Simulation summary

## ordered Mg0.25Zn0.75Te (001) (I-42m, No. 121), a half layer of Zn termination above 2 Te, from the bulk band edges
HSE results
ionization potential: 5.7 eV

## ordered W0.5Mo0.5Se2 (Cmm2, No. 35), fluorine at the selenium position, site 4e at 0 0.12 0.33
r2SCAN+rVV10 with HSE06 band edges results
emission linewidth at 300 K for hole capture by the 0 charge state: 0.34 eV

## CuGaTeSe (Cc, No. 9), copper vacancy
HSE results
trap level Et − Ev (0/-1): 0.04 eV
trap depth Ec − Et (0/-1): 1.32 eV

## Ag2CdO4 (I4_1/a, No. 88), silver vacancy
r2SCAN with HSE06 band edges results
E_ZPL (hole capture, initial charge +1): 1.39 eV
relaxation energy for hole capture in charge state +1: 0.69 eV
average vibrational quantum for hole capture by a center of charge +1: 45 meV
Huang–Rhys factor S (lower bound, hole capture, q = +1): 15.2
classical hole capture barrier (q = +1): 0.18 eV
vertical emission energy for radiative hole capture by the +1 state: 0.70 eV

## luzonite-type In0.75Ga0.25As (100) (P-43m, No. 215), a half layer of In termination above 2 As
r2SCAN+rVV10 results
surface relaxation Δz of the outer In atoms (relative to the slab center, outward positive): -1.19 Å

## beta-Si3N4, aluminum at the silicon position neighboring an interstitial oxygen atom
HSE results
metastable trap level Et − Ev (-1/-2): 3.32 eV
metastable trap depth Ec − Et (-1/-2): 2.46 eV

## ordered ZnSe0.5S0.5 (P3m1, No. 156), nitrogen at the sulfur position
r2SCAN with HSE06 band edges results
trap level Et − Ev (0/-1): 0.13 eV
trap depth Ec − Et (0/-1): 2.53 eV

## BiAsTe3 (R-3m, No. 166), chemically disordered alloy
HSE results
calculated band-gap energy: 0.8 eV